Nb4Zn3 (P6/mmm)
functional: DFT-r2SCAN
formation energy: -0.16 eV/atom

silver iron sulfide (I-4)
functional: DFT-HSE06
formation energy: -0.48 eV/atom

MgCd2Hg2Te5 (R3m)
functional: DFT-PBEsol
formation energy: -0.37 eV/atom

Mg3Se2S (Pm)
functional: DFT-PBEsol
formation energy: -1.28 eV/atom

NaAuTe2 (C2/m)
functional: DFT-r2SCAN
formation energy: -0.51 eV/atom

NbCu2Al (P4/mmm)
functional: RPA@r2SCAN
formation energy: -0.12 eV/atom

MnFe3Se4 (P-42m)
functional: AM05
remark: doubtful: it includes the strain energy of another functional's geometry
formation energy: -0.21 eV/atom

MgCd5S6 (C222)
functional: PBEsol+D3
remark: doubtful: it includes the strain energy of another functional's geometry
formation energy: -0.82 eV/atom

Si2Ge (P6_3/mmc)
functional: rMS-RPBEl
remark: doubtful: it includes the strain energy of another functional's geometry
formation energy: 0.56 eV/atom

Ca2Ag (P-62m)
functional: DFT-r2SCAN
formation energy: -0.22 eV/atom

InGaB2Sb4 (P1)
functional: DFT-r2SCAN
formation energy: 0.27 eV/atom

FePtCo14 (Amm2)
functional: DFT-HSE06
remark: doubtful: it includes the strain energy of another functional's geometry
formation energy: -0.18 eV/atom

Fe3Cd (Pm-3n)
functional: PET-OMat-S (machine-learned potential)
formation energy: 0.37 eV/atom

ZrMoSnS6 (Cm)
functional: r2SCAN+D3(BJ)
formation energy: -0.98 eV/atom

Ni5Co2Sn (I4/mmm)
functional: DFT-HSE06
remark: doubtful
formation energy: -0.14 eV/atom

Ba2TlNbO6 (R-3)
functional: MACE-MPA-0 (machine-learned potential)
formation energy: -2.46 eV/atom

LiZnSeH (R-3m)
functional: DFT (LDA)
remark: doubtful: it relaxed to a cell whose proportions differ from the given one's by over 8%
formation energy: -0.60 eV/atom

TaNbIr (Fmmm)
functional: DFT-HSE06
formation energy: -0.52 eV/atom

CuSn2As3 (Cc)
functional: DFT-PBEsol
formation energy: -0.04 eV/atom

MnTiF6 (P-1)
functional: DFT-r2SCAN
formation energy: -3.43 eV/atom

Cd2Zn3S3Se2 (R-3m)
functional: vdW-DF
remark: doubtful: it includes the strain energy of another functional's geometry
formation energy: -0.58 eV/atom

CrNi2Ga (Pm-3m)
functional: MACE-MPA-0 (machine-learned potential)
remark: not the ground state
formation energy: -0.08 eV/atom

ZnAl2SnN4 (I-42m)
functional: DFT (LDA)
formation energy: -0.95 eV/atom

C4H4S2 (P2_1)
functional: r2SCAN+rVV10
formation energy: 0.19 eV/atom